compound, system, theory, remark, core-level Hf 4f7/2 binding-energy shift (relative to the substrate's own line) [eV]
bare non-crystalline HfO2, "surface Hf atom (bonded to 5 O, and to O of the adsorbate; 1.8 Å below the adsorbate-free surface's top heavy atom) beside reacted acetylacetone (enol) (split into C5H7O2 (on Hf) and H (on O)), adsorption density 0.84 nm⁻²", PBEsol ΔSCF on r2SCAN+rVV10 geometries, "its lab check passed, but had no case like this; one small patch, and a learned potential made the glass; other products may be lower; less sure for a transition metal in a compound", 0.29